Computed values

According to GGA-PBEsol, NiAs-type nickel(II) telluride has a formation energy of -0.24 eV/atom. In experiments on NiTe (P63/mmc), the formation enthalpy is -37.6 kJ/mol, or -0.195 eV/atom (NiAs type, 298 K). According to HSE06@PBE, InAl$_2$As$_3$ (space group No. 44) (at the lattice parameters of InAl$_2$P$_3$) has a calculated smallest direct gap of 1.996 eV. At the GGA-PBE level, Ti$_3$C$_2$Si MAX phase (-0.75% equibiaxial strain in (11-20)) shows a lattice constant a of 3.059 Å, a lattice constant c of 17.59 Å, a density of 4.532 g/cm³, a mean distance to the nearest neighbour of 2.197 Å, a shortest distance from C to its first shell of neighbours of 2.081 Å and a longest distance from C to its first shell of neighbours of 2.187 Å. Experiment gives unstrained Ti3C2Si (P63/mmc) a = 3.07, c = 17.67 Å and a density of 4.53 g/cm³ (theoretical (X-ray) density). According to MACE-MPA-0 (machine-learned potential), GeNbO$_4$ (space group No. 166) has a volume of 10.6 Å³/atom. According to PET-OMat-S+D3(BJ) (machine-learned potential), WMoSe4 (space group P-6m2) (+1.5% biaxial strain in the (0001) plane) (remark: without LO-TO splitting) has a highest zone-center phonon frequency of 342 cm-1. At the PET-OMat-S (machine-learned potential) level, ditantalum boride (space group No. 140) shows a formation energy of -0.53 eV/atom. At the PET-OMat-S (machine-learned potential) level, Pb6S5Se (space group C2/m) (-3% biaxial strain in the (100) plane) shows a volume of 26.6 Å³/atom. According to r²SCAN, LiOsSn$_2$O$_6$ (space group No. 225) has a formation energy of -1.18 eV/atom. At the GGA-PBE level, fluorite-type cobalt disilicide (+0.75% equibiaxial strain in (001)) (remark: without LO-TO splitting) shows a highest zone-center phonon frequency of 332 cm-1. According to r²SCAN, HZO (space group No. 7) ([100] axis strained uniaxially by +0.5%) has an energy relative to the unstrained cell of 0.212 meV/atom and a uniaxial stress, positive in tension of 1.162 GPa. According to Stillinger-Weber (force field), Hg4S2SeTe (space group R3m) has a volume of 27.7 Å³/atom. At the GGA-PBEsol level, MgPd5P (space group P4/mmm) shows a volume of 14.8 Å³/atom. According to LDA, NbWCN (space group No. 25) has a density of states within about 0.2 eV of the Fermi level of 0.128 states/eV per atom. At the GGA-PBEsol level, Ca$_2$AgO$_6$I (space group No. 225) shows a volume of 13.6 Å³/atom. According to SevenNet-l3i5 (machine-learned potential), Ba$_2$HfPbO$_6$ (space group No. 123) ([100] axis strained uniaxially by +1.5%) has a volume of 15.8 Å³/atom. At the GGA-PBE level, cubic SrTiO3 (space group Pm-3m) (-3.6% biaxial strain in the (110) plane, other dimensions held) shows a mean distance to the nearest neighbour of 2.071 Å, a shortest distance from Sr to its first shell of neighbours of 2.687 Å and a longest distance from Sr to its first shell of neighbours of 2.787 Å. At the GGA-PBEsol level, Lu$_4$Y$_2$O$_9$ (space group No. 146) shows a hole mass (harmonic mean over directions) of 0.872 m_e. According to GGA-PBEsol, Ag$_2$NiSn (space group No. 216) (at the lattice parameters of Cu$_2$NiSn) has a density of states within about 0.2 eV of the Fermi level of 0.320 states/eV per atom, a mean Fermi velocity of 10.08 10⁵ m/s and a largest spin moment on one atom of 0.000 μB. At the vdW-DF level, CrSBr (space group Pmmn) shows a volume of 24.3 Å³/atom. At the LDA level, RbGaCuAs2 (space group P-4m2) shows a formation energy of -0.19 eV/atom. According to GGA-PBEsol, a sheet of ScNbN2Br2 has a lattice constant a of 3.485 Å, a lattice constant b of 3.999 Å, a mean distance to the nearest neighbour of 2.249 Å and a height between the outermost atoms of 5.723 Å. According to GLLB-SC, 2H-CuScO2 (space group P63/mmc) (-1% biaxial strain in the (0001) plane) (remark: doubtful) has a hole mass (harmonic mean over directions) of 5.204 m_e. At the LDA level, ScInN$_2$ (space group No. 164) shows a mean electron effective mass of 0.37 m_e. At the GGA-PBEsol level, ScNbC$_2$ (space group No. 123) (remark: without LO-TO splitting) shows a highest zone-center phonon frequency of 618 cm-1.